Simulation summary

MACE-MPA-0 (machine-learned potential) predicts that the (100) ordered Zr$_{0.75}$Ti$_{0.25}$N surface in I4/mmm (4.5 Å slab) has a surface energy of 1.37 J/m².

vdW-DF-C09 gives the (11-20) surface of Zr4Sb2AsP in P-3m1 (7.7 Å film) (remark: doubtful: it includes the strain energy of another functional's geometry) a surface energy of 1.84 J/m².

r2SCAN gives the (010) surface of TiV2C2 in Immm (4.0 Å film) a surface energy of 2.45 J/m².

r2SCAN gives the (010) La$_{3}$Y$_{2}$Au$_{3}$ surface in Immm (8.0 Å slab) a surface energy of 0.85 J/m².

PBEsol gives the (010) surface of Ag2In in Pnma (6.3 Å film) a surface energy of 0.92 J/m².

PBEsol gives the (001) Sc$_{2}$O surface in I4$_{1}$/amd (12.0 Å slab) a surface energy of 1.22 J/m².

r2SCAN predicts that the (100) HfTaC$_{2}$ surface in P4/nmm (9.6 Å slab) has a surface energy of 3.58 J/m².

r2SCAN predicts that the (100) LaRhNiGa$_{2}$ surface in P4/nmm (4.3 Å slab) has a surface energy of 1.23 J/m².

r2SCAN gives the (100) Ba$_{2}$Sr$_{3}$Pd surface in Immm (8.8 Å slab) a surface energy of 0.46 J/m².

BLYP gives the (110) MgScNiCu surface in F$\bar{4}$3m (8.8 Å slab) (remark: doubtful: it includes the strain energy of another functional's geometry) a surface energy of 0.87 J/m².

HISS predicts that the (010) PtAu$_{4}$Ag surface in Cmc2$_{1}$ (14.8 Å slab) (remark: doubtful: it includes the strain energy of another functional's geometry) has a surface energy of 1.03 J/m².

r2SCAN gives a (100)-oriented surface of Ru₂NdGe₂ in I4/mmm (6.3-Å-thick slab) a surface energy of 2.01 J/m².

PBEsol gives the (100) TiCoAl surface in I4mm (4.2 Å slab) a surface energy of 2.59 J/m².

HSE06 predicts that the (100) ScGeSe surface in P4/nmm (5.5 Å slab) (remark: doubtful: it includes the strain energy of another functional's geometry) has a surface energy of 1.19 J/m².

LDA predicts that the (100) K$_{2}$HOBr surface in P2$_{1}$/m (19.0 Å slab) (remark: doubtful: it includes the strain energy of another functional's geometry) has a surface energy of 0.27 J/m².

PBEsol gives the (010) FeIr$_{5}$ surface in Cm (6.8 Å slab) a surface energy of 3.27 J/m².